Simulation summary

formula; case; functional; remark; result
the gas-phase dissociation TiCp(OMe)3⁺ → TiCp(OMe)2⁺ + OCH3; -; ωB97M-V//ωB97X-D3(BJ); not checked against measurements; dissociation energy at 0 K 1.91 eV
180° DW on (110) in o-HfO2 (Pca21); with the tetragonal pattern kept and the polar layers shifted by half a cell; HSE06 on r2SCAN+rVV10 geometries; not checked against measurements; "calculated band gap (of a single domain, on the supercell's k-mesh) 6.13 eV; calculated band gap (with the walls, on the supercell's k-mesh) 6.11 eV; valence band edge relative to a single domain's 0.05 eV; conduction band edge relative to a single domain's 0.03 eV"
amorphous oxide with a metal composition of In:Ga:Zn = 1:3:6; Ga atom (bonded to 4 O at 1.81 to 1.95 Å), pristine structure from quench run 4; DFT (r2SCAN); "such values missed their lab check; a learned potential made the glass"; "quadrupole coupling C_Q of ⁷¹Ga 24.6 MHz; field-gradient asymmetry η 0.28"
the aqueous reaction SiF(NHSiH3)3 + H2O → SiH3(NH2) + SiF(OH)(NHSiH3)2; undissociated molecules at 1 mol/L in pure water, no explicit solvent; ωB97M-V/SMD//B3LYP-D4; checked against only a few measurements; "Gibbs energy of reaction at 25 °C -34.7 kJ/mol; electronic energy of reaction -17.3 kJ/mol"